Computed values

HSE06+SOC predicts that AlAs0.5Sb0.5/Al0.5Ga0.5As0.5Sb0.5 on GaAs0.5Sb0.5(001) has an electron barrier from the first layer into the second of 0.128 eV, a hole barrier from the first layer into the second of -0.217 eV, a computed first layer's gap of 1.50 eV and a computed second layer's gap of 1.41 eV.

HSE06+SOC gives the Al₀.₅Ga₀.₅As₀.₈₁₂₅Sb₀.₁₈₇₅/In₀.₁₈₇₅Ga₀.₈₁₂₅As₀.₅₆₂₅Sb₀.₄₃₇₅ interface, strained to InP (001) an electron barrier from the first layer into the second of -0.404 eV, a hole barrier from the first layer into the second of -0.381 eV, a computed first layer's gap of 1.36 eV and a computed second layer's gap of 0.576 eV.

HSE06+SOC gives the indium antimonide/cadmium telluride interface, strained to InSb (110) (remark: this method failed a lab check: barrier for electrons) an electron barrier from the first layer into the second of 0.482 eV.

HSE06+SOC predicts that the GaSb0.75As0.25/Al0.4375Ga0.5625As0.5Sb0.5 interface, strained to GaSb0.75As0.25 (001) has an electron barrier from the first layer into the second of 0.265 eV, a hole barrier from the first layer into the second of 0.313 eV, a computed first layer's gap of 0.570 eV and a computed second layer's gap of 1.15 eV.

a dielectric-dependent hybrid+SOC gives the BiLu0.5Al0.5O3/Na0.5K0.5SbO3 interface, strained to Na0.5K0.5SbO3 (001) (remark: this method failed a lab check: barrier for electrons) an electron barrier from the first layer into the second of -1.77 eV.

HSE06+SOC gives the Ga₀.₄₃₇₅Al₀.₅₆₂₅P/Ga₀.₆₂₅Al₀.₃₇₅P interface, strained to AlP (110) an electron barrier from the first layer into the second of 0.108 eV, a hole barrier from the first layer into the second of -0.116 eV, a computed first layer's gap of 2.23 eV and a computed second layer's gap of 2.23 eV.

HSE06+SOC predicts that the indium arsenide/In₀.₈₁₂₅Al₀.₁₈₇₅As₀.₂₅P₀.₇₅ interface, strained to InP (001) has an electron barrier from the first layer into the second of 0.602 eV, a hole barrier from the first layer into the second of 0.543 eV, a computed first layer's gap of 0.319 eV and a computed second layer's gap of 1.46 eV.

HSE06+SOC gives the Ga₀.₃₇₅In₀.₆₂₅P/In₀.₈₇₅Al₀.₁₂₅As₀.₁₂₅P₀.₈₇₅ interface, strained to AlP₀.₄₃₇₅Sb₀.₅₆₂₅ (001) an electron barrier from the first layer into the second of -0.00454 eV, a hole barrier from the first layer into the second of 0.109 eV, a computed first layer's gap of 1.40 eV and a computed second layer's gap of 1.50 eV.

HSE06+SOC gives the AlSb₀.₈₁₂₅As₀.₁₈₇₅/Ga₀.₉₃₇₅Al₀.₀₆₂₅Sb interface, strained to GaSb (001) an electron barrier from the first layer into the second of -0.293 eV, a hole barrier from the first layer into the second of -0.507 eV, a computed first layer's gap of 1.44 eV and a computed second layer's gap of 0.640 eV.

a dielectric-dependent hybrid+SOC predicts that the BaTi₀.₅Hf₀.₅O₃/BaSn₀.₅Hf₀.₅O₃ interface, strained to Ba₀.₅Pb₀.₅Hf₀.₅Ti₀.₅O₃ (001) (remark: this method failed a lab check: barrier for electrons) has an electron barrier from the first layer into the second of 2.15 eV.

HSE06+SOC predicts that InAs0.5625P0.4375/In0.75Ga0.25As on In0.6875Ga0.3125As(110) has an electron barrier from the first layer into the second of -0.178 eV, a hole barrier from the first layer into the second of -0.153 eV, a computed first layer's gap of 0.769 eV and a computed second layer's gap of 0.439 eV.

a dielectric-dependent hybrid+SOC gives the lanthanum indate/barium stannate interface, strained to PrScO₃ (001) (remark: this method failed a lab check: barrier for electrons) an electron barrier from the first layer into the second of -2.20 eV. In the lab, the interface of BaSnO3 with LaInO3 (perovskite) shows a conduction band offset of 1.6 eV (in size, approximate).

a dielectric-dependent hybrid+SOC gives the β-Al₀.₂₅In₀.₅Ga₁.₂₅O₃/β-Al₀.₂₅In₀.₂₅Ga₁.₅O₃ interface, strained to β-Al₀.₂₅In₀.₅Ga₁.₂₅O₃ (010) an electron barrier from the first layer into the second of 0.186 eV, a computed first layer's gap of 4.54 eV and a computed second layer's gap of 4.81 eV.

HSE06+SOC predicts that the In₀.₀₆₂₅Al₀.₂₅Ga₀.₆₈₇₅As/gallium arsenide interface, strained to GaAs (001) has an electron barrier from the first layer into the second of -0.135 eV, a hole barrier from the first layer into the second of -0.109 eV, a computed first layer's gap of 1.55 eV and a computed second layer's gap of 1.30 eV.

HSE06+SOC gives Mg0.375Zn0.625O/ZnO on ZnO(0001) an electron barrier from the first layer into the second of -0.535 eV, a computed first layer's gap of 3.34 eV and a computed second layer's gap of 2.47 eV.

HSE06+SOC gives the silicon/Ge₀.₉₆₈₇₅Si₀.₀₃₁₂₅ interface, strained to Si₀.₆₈₇₅Ge₀.₃₁₂₅ (001) an electron barrier from the first layer into the second of 0.570 eV, a hole barrier from the first layer into the second of -0.853 eV, a computed first layer's gap of 0.918 eV and a computed second layer's gap of 0.635 eV.

HSE06+SOC gives AlAs0.75P0.25/Ge on GaAs(110) (remark: this method failed a lab check: barrier for electrons) an electron barrier from the first layer into the second of 0.0702 eV.

HSE06+SOC predicts that the In₀.₀₆₂₅Ga₀.₉₃₇₅As₀.₆₂₅P₀.₃₇₅/Al₀.₅Ga₀.₅As₀.₈₁₂₅Sb₀.₁₈₇₅ interface, strained to GaAs (110) has an electron barrier from the first layer into the second of 0.149 eV, a hole barrier from the first layer into the second of -0.199 eV, a computed first layer's gap of 1.51 eV and a computed second layer's gap of 1.46 eV.

HSE06+SOC predicts that the Cd₀.₆₂₅Zn₀.₃₇₅Se/Zn₀.₂₅Cd₀.₆₂₅Mg₀.₁₂₅S interface, strained to Zn₀.₆₂₅Cd₀.₃₇₅Se (001) has an electron barrier from the first layer into the second of 0.169 eV, a hole barrier from the first layer into the second of 0.680 eV, a computed first layer's gap of 1.60 eV and a computed second layer's gap of 2.45 eV.

HSE06+SOC predicts that the MgTe₀.₇₅S₀.₂₅/Mg₀.₆₈₇₅Zn₀.₃₁₂₅Te interface, strained to MgS₀.₃₁₂₅Te₀.₆₈₇₅ (001) has an electron barrier from the first layer into the second of 0.0600 eV, a hole barrier from the first layer into the second of -0.334 eV, a computed first layer's gap of 2.80 eV and a computed second layer's gap of 2.53 eV.

HSE06+SOC gives the indium phosphide/aluminum antimonide interface, strained to InAs₀.₃₇₅P₀.₆₂₅ (001) an electron barrier from the first layer into the second of 0.720 eV, a hole barrier from the first layer into the second of -0.761 eV, a computed first layer's gap of 1.25 eV and a computed second layer's gap of 1.21 eV.

a dielectric-dependent hybrid+SOC gives β-Al0.75In0.25GaO3/β-Ga2O3 on β-Al0.75Ga1.25O3(001) an electron barrier from the first layer into the second of -0.410 eV, a computed first layer's gap of 5.61 eV and a computed second layer's gap of 5.21 eV.

a dielectric-dependent hybrid+SOC predicts that PbTiO3/Ba0.5Sr0.5TiO3 on NdScO3(001) (remark: this method failed a lab check: barrier for electrons) has an electron barrier from the first layer into the second of 0.0582 eV.

HSE06+SOC gives Si0.875Ge0.125/Si0.90625Sn0.09375 on Si0.75Ge0.25(001) an electron barrier from the first layer into the second of 0.0296 eV, a hole barrier from the first layer into the second of -0.209 eV, a computed first layer's gap of 0.997 eV and a computed second layer's gap of 0.818 eV.